Simulation summary

When rhombohedral Ta4NbC5 in R-3m is calculated with PET-MAD-S 1.6 (machine-learned potential), the Hill-averaged shear modulus G_H is 135.8 GPa, the VRH-averaged elastic modulus E is 344.3 GPa, the elastic stiffness coefficient c11 is 421.3 GPa, the elastic stiffness coefficient c12 is 131.8 GPa, the elastic stiffness coefficient c13 is 189.3 GPa and the elastic stiffness coefficient c33 is 358.0 GPa. When orthorhombic Al4PAs3 in Pmm2 is calculated with GFN1-xTB (tight binding), the Hill-averaged shear modulus G_H is 30.51 GPa, the VRH-averaged elastic modulus E is 79.73 GPa, the max. Γ phonon freq. (computed cell) is 404.4 cm-1, the Poisson's ratio from the Hill-averaged bulk and shear moduli is 0.307, the empirical Vickers hardness estimate is 4.607 GPa and the polycrystalline longitudinal elastic wave velocity v_l is 5.587 km s⁻¹. We ran PET-MAD-S 1.6 (machine-learned potential) on TaMoC2 in P-6m2 and found that its Hill-averaged shear modulus G_H is 161.9 GPa, its VRH-averaged elastic modulus E is 400.1 GPa, its elastic stiffness coefficient c11 is 490.5 GPa, its elastic stiffness coefficient c12 is 127.2 GPa, its elastic stiffness coefficient c13 is 112.3 GPa and its elastic stiffness coefficient c33 is 588.6 GPa. We ran SevenNet-l3i5 (machine-learned potential) on Cr4FeCoB4 in P4/m and found that its Hill-averaged shear modulus G_H is 131.5 GPa, its VRH-averaged elastic modulus E is 345.1 GPa, its elastic stiffness coefficient c11 is 429.2 GPa, its elastic stiffness coefficient c12 is 201.2 GPa, its elastic stiffness coefficient c13 is 268.4 GPa and its elastic stiffness coefficient c33 is 425.3 GPa. We ran MACE-MPA-0 (machine-learned potential) on rhombohedral Al5As3Sb2 in R3m and found that its Hill-averaged shear modulus G_H is 28.48 GPa, its VRH-averaged elastic modulus E is 74.44 GPa, its elastic stiffness coefficient c11 is 106.9 GPa, its elastic stiffness coefficient c12 is 42.91 GPa, its elastic stiffness coefficient c13 is 39.97 GPa and its elastic stiffness coefficient c33 is 119.2 GPa. In experiments on Fe (ferrite, Im-3m), the Young's modulus is 206 GPa. In experiments on Fe (α), the Poisson's ratio is 0.29 (298 K, isotropic solid). In experiments on Fe (α, Im-3m), the shear modulus is 82 GPa (293 K). We ran EAM (force field) on cubic iron in Fm-3m and found that its Hill-averaged shear modulus G_H is 28.67 GPa, its VRH-averaged elastic modulus E is 78.59 GPa, its elastic stiffness coefficient c11 is 105.5 GPa, its elastic stiffness coefficient c12 is 98.75 GPa, its elastic stiffness coefficient c44 is 80.00 GPa and its Poisson's ratio from the Hill-averaged bulk and shear moduli is 0.370. We ran PET-OMAD-S (machine-learned potential) on orthorhombic PbSiGe2 in Pmn2_1 and found that its Hill-averaged shear modulus G_H is 26.78 GPa and its VRH-averaged elastic modulus E is 68.96 GPa. We ran PET-OMat-S (machine-learned potential) on rhombohedral La2Al3Ru in R-3m and found that its Hill-averaged shear modulus G_H is 34.41 GPa, its VRH-averaged elastic modulus E is 89.69 GPa, its max. Γ phonon freq. (computed cell) is 286.6 cm-1, its E_mix (ref. LaRu2 and LaAl2, both Fd-3m) is -50.93 meV atom⁻¹, its Poisson's ratio from the Hill-averaged bulk and shear moduli is 0.303 and its polycrystalline longitudinal elastic wave velocity v_l is 4.481 km s⁻¹. When monoclinic TaNbAs2SbP in Cm is calculated with PET-OMat-S (machine-learned potential), the Hill-averaged shear modulus G_H is 73.65 GPa, the VRH-averaged elastic modulus E is 181.2 GPa, the max. Γ phonon freq. (computed cell) is 301.9 cm-1 and the E_mix (ref. TaNbAs2P2 and TaNbAs2Sb2, both Cm) is 14.17 meV atom⁻¹. When In2Sc3N5 in C2/m is calculated with PET-MAD-S 1.6 (machine-learned potential), the Hill-averaged shear modulus G_H is 124.8 GPa, the VRH-averaged elastic modulus E is 307.4 GPa, the max. Γ phonon freq. (computed cell) is 601.9 cm-1, the Poisson's ratio from the Hill-averaged bulk and shear moduli is 0.232, the polycrystalline longitudinal elastic wave velocity v_l is 7.650 km s⁻¹ and the transverse sound velocity v_t of the polycrystalline aggregate is 4.521 km s⁻¹. When trigonal AlIn5P6 in P31m is calculated with PET-OMAD-S (machine-learned potential), the Hill-averaged shear modulus G_H is 31.08 GPa, the VRH-averaged elastic modulus E is 80.76 GPa, the max. Γ phonon freq. (computed cell) is 403.7 cm-1 and the E_mix (ref. InP and AlP, both P63mc) is 2.469 meV atom⁻¹. When MgZnHf2O6 in R3 is calculated with SevenNet-l3i5 (machine-learned potential), the Hill-averaged shear modulus G_H is 78.43 GPa, the VRH-averaged elastic modulus E is 198.0 GPa, the max. Γ phonon freq. (computed cell) is 728.9 cm-1, the E_mix (ref. ZnHfO3 and MgHfO3, both R3c) is 1.085 meV atom⁻¹, the Poisson's ratio from the Hill-averaged bulk and shear moduli is 0.262 and the polycrystalline longitudinal elastic wave velocity v_l is 5.633 km s⁻¹. We ran PET-MAD-S 1.6 (machine-learned potential) on tetragonal GeSi2C2Sn in I-4m2 and found that its Hill-averaged shear modulus G_H is 84.41 GPa, its VRH-averaged elastic modulus E is 208.3 GPa, its elastic stiffness coefficient c11 is 224.5 GPa, its elastic stiffness coefficient c12 is 58.49 GPa, its elastic stiffness coefficient c13 is 93.99 GPa and its elastic stiffness coefficient c33 is 237.6 GPa. In experiments on CoAl (Pm-3m), the Young's modulus is 300 GPa. When B2 cobalt aluminide is calculated with DFT-PBE, the Hill-averaged shear modulus G_H is 114.6 GPa, the VRH-averaged elastic modulus E is 283.5 GPa, the elastic stiffness coefficient c11 is 291.8 GPa, the elastic stiffness coefficient c12 is 123.6 GPa and the elastic stiffness coefficient c44 is 140.9 GPa. We ran DFT-PBE on cubic In3GaN4 in P-43m (remark: doubtful) and found that its Hill-averaged shear modulus G_H is 59.26 GPa, its VRH-averaged elastic modulus E is 154.5 GPa, its Poisson's ratio from the Hill-averaged bulk and shear moduli is 0.304, its empirical Vickers hardness estimate is 8.949 GPa, its polycrystalline longitudinal elastic wave velocity v_l is 5.671 km s⁻¹ and its transverse sound velocity v_t of the polycrystalline aggregate is 3.011 km s⁻¹. We ran MACE-MPA-0 (machine-learned potential) on Ta4Nb2C3 in Cm and found that its Hill-averaged shear modulus G_H is 106.9 GPa, its VRH-averaged elastic modulus E is 284.0 GPa, its max. Γ phonon freq. (computed cell) is 619.1 cm-1, its Poisson's ratio from the Hill-averaged bulk and shear moduli is 0.329, its polycrystalline longitudinal elastic wave velocity v_l is 5.795 km s⁻¹ and its transverse sound velocity v_t of the polycrystalline aggregate is 2.928 km s⁻¹. When monoclinic SnGeSi4O12 in C2 is calculated with MACE-MPA-0 (machine-learned potential), the Hill-averaged shear modulus G_H is 31.26 GPa, the VRH-averaged elastic modulus E is 72.00 GPa, the max. Γ phonon freq. (computed cell) is 1126 cm-1, the Poisson's ratio from the Hill-averaged bulk and shear moduli is 0.151, the polycrystalline longitudinal elastic wave velocity v_l is 4.872 km s⁻¹ and the transverse sound velocity v_t of the polycrystalline aggregate is 3.123 km s⁻¹. We ran PET-OMat-S+D3(BJ) (machine-learned potential) on rhombohedral Y2Ni2SiTe in R3m and found that its Hill-averaged shear modulus G_H is 54.84 GPa, its VRH-averaged elastic modulus E is 139.2 GPa, its elastic stiffness coefficient c11 is 170.8 GPa, its elastic stiffness coefficient c12 is 60.70 GPa, its elastic stiffness coefficient c13 is 72.73 GPa and its elastic stiffness coefficient c33 is 149.1 GPa. When Ca2BrCl3 in Pm is calculated with PET-OMat-S (machine-learned potential), the Hill-averaged shear modulus G_H is 12.02 GPa, the VRH-averaged elastic modulus E is 31.84 GPa, the max. Γ phonon freq. (computed cell) is 229.5 cm-1, the Poisson's ratio from the Hill-averaged bulk and shear moduli is 0.325, the polycrystalline longitudinal elastic wave velocity v_l is 4.366 km s⁻¹ and the transverse sound velocity v_t of the polycrystalline aggregate is 2.226 km s⁻¹. When monoclinic Sb4AsTe4Br in Cm is calculated with MACE-MPA-0+D3(BJ) (machine-learned potential), the Hill-averaged shear modulus G_H is 13.26 GPa, the VRH-averaged elastic modulus E is 35.09 GPa and the Poisson's ratio from the Hill-averaged bulk and shear moduli is 0.324. We ran SevenNet-l3i5 (machine-learned potential) on Hg2TeSe in P-4m2 and found that its Hill-averaged shear modulus G_H is 10.80 GPa, its VRH-averaged elastic modulus E is 29.63 GPa, its E_mix (ref. HgTe and HgSe, both F-43m) is 15.11 meV atom⁻¹, its Poisson's ratio from the Hill-averaged bulk and shear moduli is 0.371, its polycrystalline longitudinal elastic wave velocity v_l is 2.666 km s⁻¹ and its transverse sound velocity v_t of the polycrystalline aggregate is 1.205 km s⁻¹. We ran DFT-PBE on rhombohedral MgScGaO4 in R3m and found that its Hill-averaged shear modulus G_H is 67.35 GPa, its VRH-averaged elastic modulus E is 176.6 GPa, its elastic stiffness coefficient c11 is 250.3 GPa, its elastic stiffness coefficient c12 is 124.5 GPa and its elastic stiffness coefficient c13 is 107.7 GPa. Experimentally, Si (Fd-3m) has a shear modulus of 66.2 GPa and a Young's modulus of 162 GPa. We ran MACE-MPA-0 (machine-learned potential) on bct silicon in I4/mmm and found that its Hill-averaged shear modulus G_H is 32.84 GPa, its VRH-averaged elastic modulus E is 86.49 GPa, its elastic stiffness coefficient c11 is 112.4 GPa, its elastic stiffness coefficient c12 is 56.38 GPa, its elastic stiffness coefficient c13 is 52.82 GPa and its elastic stiffness coefficient c33 is 169.1 GPa. We ran PET-OMAD-S (machine-learned potential) on tetragonal Mg2SnSiN4 in I-4 and found that its Hill-averaged shear modulus G_H is 70.59 GPa, its VRH-averaged elastic modulus E is 182.6 GPa, its elastic stiffness coefficient c11 is 220.7 GPa, its elastic stiffness coefficient c12 is 101.9 GPa, its elastic stiffness coefficient c13 is 127.2 GPa and its elastic stiffness coefficient c33 is 175.1 GPa.